compound	case	functional	remark	solution energy with chemical potentials set by rutile TiO2 and m-ZrO2 [eV per Ti]
slab model of the orthorhombic Pca21 ZrO2 (010) surface (free-standing, 6 cation layers)	polar c axis, 2×1 cell, bare, Ti-doped with 1 Ti replacing Zr per 54 Å² cell, dopants in the second cation layer	one-shot HSE06 on r2SCAN+rVV10 orbitals and geometries	not checked against measurements	-0.307